DFT results

A neutral vacancy on the lanthanum sublattice (V_La) (next to 2 P, 1 Sb and 3 Te) in La8SbP3Te4 in R-3m (32 atoms per supercell) was studied in r2SCAN+SOC, where its DOS near E_F (about ±0.4 eV) equals 0.363 states/eV per atom. RbPbTlBr6 in P312 was studied in PBEsol, where its compression modulus equals 10 GPa. Within PBEsol+D3, the (100) surface of SrAu2SiSe4 in I222 (6.6 Å film) (remark: doubtful: it includes the strain energy of another functional's geometry) is found to have a surface energy σ of 0.7 J/m². the AgCu4(110) surface in I4/mmm (thickness t = 5.6 Å) was studied in GAM (remark: doubtful), where its DOS near E_F (about ±0.2 eV) equals 0.336 states/eV per atom. Ni7Al3 in C2/m was studied in r2SCAN, where its calculated band gap equals 0.0 eV. Within r2SCAN, a neutral Sn-on-Ge antisite (next to 5 S and 1 Se) in Sn8Ge2S9Se in P1 (40-atom cell, from the pure elements) (remark: doubtful: it includes the strain energy of another functional's geometry) is found to have an energy of formation of -0.4 eV. Within HSEsol, the Ni2AgIn2(11-20) surface in P3m1 (thickness t = 4.3 Å) (remark: doubtful) is found to have a DOS near E_F (about ±0.2 eV) of 0.465 states/eV per atom. The (10-10) surface of Ti5In in P-62m (17.5 Å film) was studied in r2SCAN, where its average distance from each atom to its closest neighbor equals 2.821 Å, its separation of the film's two opposite outermost atomic planes equals 15.91 Å and its shortest interatomic contact equals 2.717 Å. Within HSE06, the (10-10) surface of MgZrAl in P-62m (13.6 Å film) is found to have a workfunction of 3.9 eV. Within r2SCAN, an oxygen dopant on a chlorine site (O_Cl) in PbFCl-type CaHCl in P4/nmm (1 out of 16) is found to have a calculated widest DOS gap near the Fermi level E_F of 3.046 eV and a calculated energy of the lowest unoccupied state relative to the highest occupied state of 1.110 eV. Within r2SCAN+SOC, a neutral K-on-Rb antisite defect (next to 4 Bi, 3 Na and 4 Rb) in ordered Rb1.5K0.5NaBi in P3m1 (32-atom supercell, elemental reference states) (remark: doubtful: it includes the strain energy of another functional's geometry) is found to have an energy of formation of 0.0 eV. A neutral vacancy on the selenium sublattice (V_Se) (5-fold site) in K2Se5 in C2/m (28 atoms per supercell) was studied in HSE06, where its calculated widest DOS gap near the Fermi level E_F equals 1.604 eV and its calculated energy of the lowest unoccupied state relative to the highest occupied state equals 1.604 eV. Within PBEsol, a neutral Si interstitial in Hf3Co2NiSi3 in P3m1 (36-atom cell, from the pure elements) is found to have an energy of formation of -1.2 eV. Neutral zirconium on the hafnium site (Zr_Hf) (next to 5 Hf, 4 Pd and 4 Zr) in Hf3ZrPd2 in P4mm (24 atoms per supercell) was studied in vdW-DF3-opt2, where its DOS near E_F (about ±0.4 eV) equals 0.671 states/eV per atom. TaTi2Ni3Al18 in C2 was studied in EAM (force field), where its compression modulus equals 77 GPa. Neutral selenium on the tellurium site (Se_Te) in a sheet of CuBiSeTe (32 atoms per supercell) was studied in HSE12, where its ionization energy equals 5.5 eV. the Nb3Al2(100) surface in P4/mbm (thickness t = 10.4 Å) was studied in HSE12s, where its calculated band gap equals 0.0 eV. Within r2SCAN, the MgLaSn(100) surface in P4/nmm (thickness t = 13.8 Å) is found to have a workfunction of 3.4 eV. Within HSE12, the K2OsBr6(001) surface in C2/m (thickness t = 11.9 Å) is found to have an ionization energy of 6.4 eV. Within HSE06, the Mg5HfAu6(100) surface in C2/m (thickness t = 20.9 Å) is found to have a workfunction of 4.1 eV. CoSeS in P213 was studied in r2SCAN, where its heat of formation equals -0.3 eV atom⁻¹. Neutral palladium on the aluminum site (Pd_Al) in Pd5Al2 in P-1 (28 atoms per supercell) was studied in vdW-DF3-opt1, where its DOS near E_F (about ±0.4 eV) equals 0.470 states/eV per atom. Neutral silicon on the copper site (Si_Cu) in BaCaCu2Si2 in P-3m1 (24 atoms per supercell) was studied in PBEsol, where its mean outward relaxation of the nearest neighbours around the defect equals 0.008 Å and its maximum host-atom displacement Δr_max equals 0.040 Å. Within r2SCAN, the CrWN2(11-20) surface in R3m (thickness t = 8.5 Å) (remark: not the ground state) is found to have a workfunction of 4.6 eV.